First-principles data

Crystal	Symmetry	Case	Method	Remark	Result
indium trifluoride (InF3)	Pm-3m	under biaxial strain of -1% in the (110) plane	DFT-PBE	without LO-TO splitting	highest Γ-point phonon frequency 552 cm^-1
LiPF6	R-3	+3% biaxial strain in the (0001) plane	PBE+D4	-	E_strained − E_unstrained 0.664 meV atom⁻¹; mean biaxial stress (tension positive) 0.931 GPa